Simulation summary

ScAlV2O8 (I-4m2) by PET-OMAD-S (machine-learned potential) → average volume per atom 10.9 Å³/atom
monoclinic Zr2TiRuN4 (P2_1/m), (100) surface plane, slab thickness = 10.2 Å by r²SCAN → surface energy γ 2.29 J/m²
orthorhombic In2Sn5 (Immm), (100) surface plane, slab thickness = 6.7 Å by HSEsol → work function 4.16 eV
monoclinic titanium trichloride (C2/c) by rVV10 → net spin moment 0.25 Bohr magnetons per atom
Pb3Zr2TiO9 (P3m1), neutral Zr vacancy (site 2 of 2), 30-atom cell, from the pure elements by SOGGA (remark: doubtful: it includes the strain energy of another functional's geometry) → formation energy 15.08 eV
trigonal BaAlSnH (P3m1), (11-20) surface plane, slab thickness = 6.9 Å by r²SCAN → CBM depth below vacuum 3.73 eV
CuAu-I-type PtMn, Ni_Mn, substituted fraction x = 1/16 by SevenNet-l3i5 (machine-learned potential) → energy of substitution 1.11 eV
CdZn3Te4 (P1), Hg substituting for Cd, 1 in 4 by GW (G0W0 from r²SCAN) → calculated widest DOS gap near the Fermi level E_F 1.855 eV, calculated HOMO-LUMO gap 1.855 eV